| Crystal | System | Method | Remark | 0 K thermochemical limit for the reaction [eV] |
|---|---|---|---|---|
| the gas-phase dissociative electron attachment e⁻ + C3F6 → CF3CFCF + F⁻ | parent molecule: hexafluoropropene | ωB97M-V//ωB97X-D3(BJ) | not checked against measurements | 2.15 |